{"formula": "α-cristobalite SiO2(101) with 4.9 single silanols per nm²", "case": "F atom (bonded to Si of the surface) of reacted PF5 (split into F4HOP (with OH from the slab, with no bond to the surface) and F (on Si)), coverage 0.61 per nm²", "xc": "PBEsol ΔSCF on r2SCAN+rVV10 geometries", "remark": "not checked against measurements; other products may be lower", "core-level shift (CLS) of F 1s with respect to the mean over the distinct F atoms bound to P in the free PF₅ molecule [eV]": -2.41}
{"formula": "alpha-Al2O3", "sg": "R-3c", "case": "F on O's site next to Ga on Al's site, charge -1, atom: F with 3 Al at 1.77 to 2.05 Å, 1 O at 2.21 Å and 1 Ga at 2.31 Å, part of the defect", "xc": "r2SCAN ΔSCF", "remark": "such values missed their lab check, which had only other elements", "ΔE_B(F 1s) relative to F_O (q = +1) [eV]": -1.99, "initial-state F 1s binding-energy shift with respect to the F_O defect with charge +1 [eV]": -1.92, "core-hole screening contribution to the F 1s binding-energy shift with respect to substitutional F_O with charge +1 [eV]": -0.07}
{"formula": "monoclinic HfO₂", "sg": "P2₁/c", "case": "Hᵢ–Fᵢ complex, charge 0, atom: F with 3 Hf at 2.11 to 2.46 Å and 6 O at 2.24 to 2.57 Å, part of the defect", "xc": "HSE06 ΔSCF on r2SCAN geometries", "remark": "such values missed their lab check, which had only other elements", "ΔE_B(F 1s) relative to F_O (q = +1) [eV]": -1.91}
{"formula": "bare (0001)-oriented ruthenium surface", "case": "F atom (bonded to Ta; F-Ta 1.88 Å) of intact adsorbed TaF5, coverage 0.99 × 10¹⁴ cm⁻²", "xc": "PBEsol ΔSCF on r2SCAN+rVV10 geometries", "remark": "not checked against measurements; a charge-transfer final state, so the main line may lie higher", "F 1s XPS chemical shift from F in the 1.84 Å F–Ta bond of gas-phase TaF₅ (work function of the adsorbate-free surface added) [eV]": -4.19}